Relaxed structures from a DFT study of the reaction Si-O + H2S → Si-SH + H-O of one molecule with one Si-O bond in amorphous HfSiO4

They can include metastable forms, forms that only their symmetry keeps from distorting, and reference structures, such as a clean host or a free molecule. Many lattices were held, and may come from another functional. Learned potentials proposed many of the starting structures, and made any amorphous part.

A cell of the film after the reaction (2 H, 18 Hf, 72 O, 1 S and 18 Si atoms), relaxed in r2SCAN+rVV10:
111
Lattice="11.572 0.3556 0.354 0.3579 11.0321 -0.2844 0.3497 -0.2862 11.2527" pbc="T T T"
Hf 0.616 9.7 -0.226
Si 4.616 8.739 -0.073
O 5.31 1.313 0.142
Hf 3.407 0.833 0.342
Si 7.129 7.127 0.374
Si 6.866 1.59 0.47
O 5.832 8.051 0.722
O 4.03 10.034 0.69
Si 9.493 10.896 0.69
O 11.459 4.141 0.887
O 2.777 4.468 0.998
O 10.498 0.798 1.134
Si 11.079 5.653 1.475
Hf 0.306 1.686 1.742
O 0.833 6.095 1.659
O 1.041 9.237 1.665
O 7.713 6.727 1.844
O 2.412 1.884 1.865
O 7.017 1.879 2.061
Si 2.178 5.378 2.178
O 9.007 10.678 2.176
O 7.769 4.254 2.442
O 5.106 3.6 2.496
O 9.988 5.706 2.633
Si 6.632 3.208 2.916
Si 8.377 5.666 2.875
O 3.32 6.278 2.911
H 8.167 8.362 2.886
Si 0.694 9.774 3.149
Hf 3.514 2.806 3.315
O 1.804 4.268 3.311
O 0.51 0.389 3.401
O 11.126 3.2 3.427
O 4.434 1.058 3.652
Si 9.291 10.418 3.732
O 10.744 9.67 3.855
S 7.72 8.995 3.984
O 6.665 3.14 4.524
O 8.185 5.945 4.457
Si 3.408 6.089 4.547
O 1.602 9.482 4.486
Hf 0.388 3.564 4.712
O 8.957 0.703 4.91
O 2.175 2.289 4.893
O 3.819 4.547 4.937
O 1.968 6.723 5.056
H 9.187 8.203 5.128
Si 4.564 0.527 5.176
O 4.386 7.204 5.298
O 3.59 10.72 5.291
O 6.202 10.684 5.4
Hf 1.266 0.523 5.744
O 10.854 5.461 5.841
O 4.721 1.961 6.002
O 9.548 7.826 5.976
O 11.319 2.372 6.121
Hf 2.673 8.625 6.09
Hf 8.826 5.671 6.303
O 8.742 3.643 6.361
Hf 6.512 3.264 6.476
O 1.55 4.394 6.48
Hf 9.461 1.617 6.64
Hf 3.193 3.232 6.623
Hf 0.634 6.199 6.618
O 0.596 8.273 6.733
Si 7.148 10.952 6.7
O 8.526 10.108 6.816
O 11.267 11.151 6.757
O 7.301 1.452 6.859
O 6.772 5.468 6.884
Hf 5.607 7.175 6.987
O 1.914 10.232 7.146
O 2.21 1.632 7.364
O 7.251 8.131 7.357
Si 8.903 8.522 7.378
O 4.443 8.943 7.364
O 2.534 7.004 7.491
O 4.806 3.886 7.596
Si 11.65 10.003 7.878
O 6.222 10.838 8.018
O 9.3 6.95 8.126
O 10.175 9.181 8.409
O 9.266 1.73 8.634
O 7.285 3.479 8.563
O 4.814 6.434 8.642
Si 5.041 9.899 8.569
O 11.682 6.078 8.862
Hf 1.652 0.713 9.114
Hf 5.977 4.858 9.215
O 0.411 2.199 9.255
O 3.899 10.824 9.258
Hf 2.695 6.616 9.404
O 12.081 10.606 9.387
Si 8.554 2.908 9.453
O 9.614 4.117 9.706
O 5.601 8.94 9.74
O 2.224 4.658 9.826
Hf 10.365 7.542 9.92
O 1.088 7.734 9.921
Hf 11.518 4.362 10.059
O 2.914 2.15 10.387
O 4.761 3.973 10.379
Si 3.241 3.689 10.711
O 7.01 5.628 10.68
O 8.636 7.613 10.806
O 7.847 2.519 10.861
O 3.699 7.473 10.867
O 1.66 0.126 11.268
O 10.946 6.075 11.342
O 10.555 9.272 11.291
O 8.222 0.053 11.365
